First-principles data

We ran LDA on the (101) surface of tetragonal Nb5IrRh4 [P4/mmm] (5.6 Å thin film) (remark: doubtful: it includes the strain energy of another functional's geometry) and found that its surface energy is 3.1 J/m².

We ran LDA on the (110) surface of tetragonal ScAg2Zn [P4mm] (4.7 Å thin film) (remark: doubtful: it includes the strain energy of another functional's geometry) and found that its surface energy is 1.4 J/m².